* bare Rh(111), surface Rh atom (bonded to 9 Rh, and to 2 Si of the adsorbate; 0.2 Å above the adsorbate-free surface's top heavy atom) beside reacted Si2Cl6 (split into 2 × Cl2Si (on Rh) and 2 × Cl (on Rh)), coverage 1.01 per nm²: r²SCAN+rVV10 (remark: other products may be lower) min. Rh-Rh bond distance 2.70 Å, largest bond length d(Rh–Rh) 2.83 Å, d(Rh–Si_ads) 2.28 Å